First-principles data

1. C7Hf4Zr3 (No. 166), neutral C-site vacancy (V_C) (site 4 of 4), calculated in a cell of 42 atoms: r2SCAN average outward displacement of the defect's nearest neighbors 0.109 Å, largest host-atom relaxation distance 0.111 Å
2. ZrW2O8 (zirconium tungstate) (No. 164), sheet, number of layers: 2: rVV10 VBM depth below vacuum 9.02 eV
3. Co2Pd6Ni (Fmmm), (010) surface, 11.1 Å film: HSE06 WF 4.74 eV
4. Cl3CsGa(0 1 0) surface (No. 2), d_slab = 13.3 Å: r2SCAN VBM depth below vacuum 6.13 eV
5. Br4Cu2KLi(0 0 1) surface (No. 23), d_slab = 4.2 Å: vdW-DF3-opt2 CBM depth below vacuum 3.11 eV
6. AgGaS4Zn2(1 0 0) surface (No. 121), d_slab = 13.7 Å: HISS computed band gap E_g 2.82 eV
7. Ba4PbAt4 (C2/m), (001) surface, 10.6 Å film: HSE06 computed band gap E_g 0.95 eV
8. Ti2AlN (R3m), neutral Ti vacancy (site 2 of 2), 28-atom cell: PBEsol N(E) within ~0.4 eV of E_F 0.466 states/eV per atom
9. CoNi2Cu (P4/mmm), neutral Co-on-Cu antisite, 32-atom cell, from the pure elements: MACE-MPA-0 (machine-learned potential) ΔE_f 0.33 eV
10. AgGe4La2Pd3 (No. 21): r2SCAN lattice constant a 6.206 Å, b lattice parameter 6.231 Å, lattice parameter c 10.26 Å
11. Mo3Se8W (No. 187), substitutional Sc on the W site (Sc_W), 1/4 substitution: rVV10 (remark: doubtful) net spin magnetic moment per cell 0.164 Bohr magnetons, largest single-site spin moment (m_max) 0.024 Bohr magnetons
12. KSeO4 (P-1): r2SCAN Hill shear modulus 10.02 GPa, E_VRH 25.51 GPa, ν_H 0.272, polycrystalline longitudinal elastic wave velocity v_l 3.290 km s⁻¹, isotropic aggregate V_S 1.840 km s⁻¹, θ_D from the mean sound velocity 237.1 K
13. KBaTa2O6 (I4/mmm), N substituting for O, 1 in 18: r2SCAN+D3(BJ) substitution energy E_sub 2.77 eV
14. Al3In5P8 (No. 8), neutral In-site vacancy (V_In) (site 3 of 5), calculated in a cell of 32 atoms: B1WC (remark: doubtful: the moment doesn't fit the electron count, so bands are partly filled on this k-mesh) computed largest gap near E_F 1.047 eV, computed E_LUMO − E_HOMO 0.000 eV, net spin magnetic moment per cell 1.498 Bohr magnetons, largest single-site spin moment (m_max) 0.327 Bohr magnetons
15. In4GaP5 (I-4m2), (100) surface, 8.2 Å film: HSEsol CBM depth below vacuum 3.80 eV
16. PSYZn (No. 166): rev-vdW-DF2 C13 29.01 GPa, C33 43.73 GPa, C44 18.16 GPa, ν_H 0.274